Calculated properties

H<sub>i</sub>⁺ bonded to O at the 180° domain boundary on the (100) plane in polar Pca2₁ Hf<sub>0.5</sub>Zr<sub>0.5</sub>O<sub>2</sub>, with the tetragonal pattern reversed and the polar layers in register, cations ordered in planes that alternate along c, charge +1, defect at (0.25, 0.75, 0.25) of the non-polar parent's cell, 3-fold O site, one defect per 51 Å² of wall
functional: r2SCAN+rVV10
shortest bond length of H at its most favorable position at the domain wall: 0.97 Å
q<sub>Bader</sub>(H) at the most stable domain-wall site: 0.57 e
d<sub>min</sub>(H) in the preferred domain: 0.97 Å
Bader charge on H in the energetically favoured domain: 0.57 e

a proton bound to O at the 180° domain wall on (100) in polar orthorhombic (Pca21) HfO2, with the tetragonal pattern reversed and the polar layers in register, charge +1, defect at (0.25, 0.75, 0.25) of the non-polar parent's cell, 3-fold O site, one defect per 51 Å² of wall
functional: r2SCAN+rVV10
shortest bond length of H at its most favorable position at the domain wall: 0.97 Å
q<sub>Bader</sub>(H) at the most stable domain-wall site: 0.57 e
d<sub>min</sub>(H) in the preferred domain: 0.97 Å
Bader charge on H in the energetically favoured domain: 0.58 e